Calculated properties

At the r²SCAN level, LaMg11Al [C2/m] shows a width of the energy range where the principal components of Re ε differ in sign of 0.00 eV and a mean ε2 over 800–2500 nm (interband only, no Drude term) of 63.

According to r²SCAN, Hf2CuAu [P4mm] has an interband imaginary permittivity ε″ at 3 eV of 21 and an interband imaginary permittivity ε″ at 5 eV of 8.5.

According to r²SCAN, CeAcPa2O8 [I-4m2] has a convex hull distance ΔE_hull of 48 meV per atom, a cohesive energy of 7.49 eV/atom, a mass per unit volume of 9.29 g/cm3 and an E_form (SOC) of -3.919 eV/atom.

At the r²SCAN level, MnFeB [Pnma] shows a minimum Fe–B interatomic distance of 2.07 Å and a minimum Mn–B interatomic distance of 2.24 Å.

According to r²SCAN, Ba2Ag(PO4)2 [C2/m] has an Ag 4d orbital occupancy per atom of 9.4, a band center ε_4d − E_VBM of occupied Ag states of -3.25 eV, a Ba 5p orbital occupancy per atom of 5.9, a band center ε_5p − E_VBM of occupied Ba states of -10.78 eV, a P 3p orbital occupancy per atom of 1.0 and a band center ε_3p − E_VBM of occupied P states of -5.29 eV.

At the r²SCAN level, Y4CuSe2S [P2/m] shows a volume-normalized absorption cross section of a small nanosphere in water (400–700 nm) of 26 μm²/μm³ and a volume-normalized absorption cross section of a small nanosphere in water (700–1350 nm) of 11 μm²/μm³.

According to r²SCAN, NpPN [Cmcm] has a PDOS(E_F) of neptunium 6d orbitals per eV per atom of Np of 0.086, a PDOS(E_F) of neptunium 5f orbitals per eV per atom of Np of 1.11, a PDOS(E_F) of phosphorus 3p orbitals per eV per atom of P of 0.16 and a PDOS(E_F) of nitrogen 2p orbitals per eV per atom of N of 0.14.

At the r2SCAN+rVV10 level, K3Bi3SnTe8 [R-3m] shows a mean Bader basin volume V_Bader of K of 23.3 Å3, a mean Bader basin volume V_Bader of Bi of 26.4 Å3, a mean Bader basin volume V_Bader of Sn of 21.2 Å3 and a mean Bader basin volume V_Bader of Te of 47.8 Å3.

At the r²SCAN level, Sr9Pb3N2 [P-3m1] shows a ρλ along the worst axis of 54.9 ×10⁻¹⁶ Ω m² and a transport spin polarization of -13 %.

At the r2SCAN+rVV10 level, SrCaAu2Bi2 [P-3m1] shows a reflectance at 450 nm of 56 %, a reflectance at 550 nm of 59 %, a reflectance at 633 nm of 54 % and a reflectance at 650 nm of 53 %.

According to r2SCAN+U, Na2AgMnCl6 [P1] has an average volume per atom of 23.2 A^3/atom.

At the r²SCAN level, CuScSnSe3 [P2_1/m] shows a calculated bandgap of 0.90 eV.